Calculated properties

## BaGa2HfCl8 (barium gallium hafnium chloride) [P2/m, #10]
r2SCAN with spin–orbit coupling results
r2SCAN gap with the coupling: 2.78 eV

## K2LiCoH6 [P-3m1]
r2SCAN with spin–orbit coupling results
r2SCAN gap with the coupling: 2.52 eV

## C6H14N2O9 [C2/c]
r2SCAN with spin–orbit coupling results
r2SCAN gap with the coupling: 3.77 eV

## ZnSe (zinc selenide) [P4_2/mnm, #136]
r2SCAN with spin–orbit coupling results
r2SCAN gap with the coupling: 1.89 eV
experiment: ZnSe (zincblende, F-43m): band gap 2.7 eV (298 K)

## HgCsIBr2 [P2_1/m, #11]
r2SCAN with spin–orbit coupling results
r2SCAN gap with the coupling: 2.38 eV

## Na2Rh2ZrO6 (sodium rhodium zirconium oxide) [C2/m, #12]
r2SCAN with spin–orbit coupling results
r2SCAN gap with the coupling: 1.95 eV

## C13H11BrO2S [P-1, #2]
r2SCAN with spin–orbit coupling results
r2SCAN gap with the coupling: 3.25 eV

## ReCdO4F [C2/m, #12]
r2SCAN with spin–orbit coupling results
r2SCAN gap with the coupling: 4.08 eV

## Na2SrMgP2O8 [C2/c, #15]
r2SCAN with spin–orbit coupling results
r2SCAN gap with the coupling: 6.07 eV

## AuO (gold oxide) [C2/m, #12]
r2SCAN with spin–orbit coupling results
r2SCAN gap with the coupling: 0.18 eV

## Na2Pa2O5Cl2 [I4/mmm]
r2SCAN with spin–orbit coupling results
r2SCAN gap with the coupling: 2.49 eV

## Cs2GeBr2Cl4 [I4/mmm, #139]
r2SCAN with spin–orbit coupling results
r2SCAN gap with the coupling: 1.72 eV

## Cu2ZrS3 (copper zirconium sulfide) [P2_1/m, #11]
r2SCAN with spin–orbit coupling results
r2SCAN gap with the coupling: 0.70 eV

## CsI2 [I4/mmm]
r2SCAN with spin–orbit coupling results
r2SCAN gap with the coupling: 1.60 eV

## YAgS2 (yttrium silver sulfide) [Pnma, #62]
r2SCAN with spin–orbit coupling results
r2SCAN gap with the coupling: 1.29 eV

## Sr5Mo2N7 (strontium molybdenum nitride) [P-1, #2]
r2SCAN with spin–orbit coupling results
r2SCAN gap with the coupling: 1.42 eV